According to GGA-PBEsol, FePd$_4$ (I4/m) has a bulk modulus K of 199 GPa.

According to r²SCAN, CoInAgCu$_2$ (Cmcm) has a total magnetic moment per atom of 0.37 μ_B/atom.